First-principles data

At the LDA (VWN) level, Heusler MnNi2Sb in Fm-3m shows a density of states within about 0.2 eV of the Fermi level of 0.556 states/eV per atom, a mean Fermi velocity of 4.519 10⁵ m/s, a spin polarisation near the Fermi level of -8.87 % and a largest spin moment on one atom of 3.404 μB.

At the HSE06 hybrid DFT level, PdAu2 in C2/m shows a density of states within about 0.2 eV of the Fermi level of 0.240 states/eV per atom.

At the SCAN level, Sc2HfNiCu2Al3 in Amm2 shows a density of states within about 0.2 eV of the Fermi level of 0.535 states/eV per atom.

At the GGA-PBEsol level, TiPtRu2Si4 in Pm shows a density of states within about 0.2 eV of the Fermi level of 0.310 states/eV per atom.

At the AM05 level, ZnGa2GeO6 in P-6m2 shows a density of states within about 0.2 eV of the Fermi level of 0.065 states/eV per atom.

At the BLYP level, In4Bi in P-3m1 (remark: doubtful) shows a density of states within about 0.2 eV of the Fermi level of 0.428 states/eV per atom.

According to DFT-LDA, TiZrCN in P4mm has a density of states within about 0.2 eV of the Fermi level of 0.261 states/eV per atom.

At the WC level, Sc4TiCd5 in P4/mmm shows a density of states within about 0.2 eV of the Fermi level of 1.032 states/eV per atom, a spin polarisation near the Fermi level of 3.14 % and a largest spin moment on one atom of 0.785 μB.

According to r2SCAN meta-GGA, CrPt6Pb in P4/mmm has a density of states within about 0.2 eV of the Fermi level of 1.065 states/eV per atom, a spin polarisation near the Fermi level of 48.64 % and a largest spin moment on one atom of 3.249 μB.

According to AM05+SOC, TiRu2Si in Fm-3m (+1% uniaxial strain along [110]) has a density of states within about 0.2 eV of the Fermi level of 0.035 states/eV per atom.

According to r2SCAN meta-GGA, CePt2Zn3 in P6/mmm ((0001) biaxial strain, ε = -2%) has a density of states within about 0.2 eV of the Fermi level of 1.166 states/eV per atom, a spin polarisation near the Fermi level of 56.62 %, a largest spin moment on one atom of 0.547 μB, an energy relative to the unstrained cell of 7.760 meV/atom and a mean in-plane stress, positive in tension of -3.591 GPa.

According to DFT-LDA, Ru2PtAl3 in Cmmm (remark: doubtful: the average over energy may be far from the value at the Fermi level itself, and can even change the other way) has a density of states within about 0.2 eV of the Fermi level of 0.282 states/eV per atom.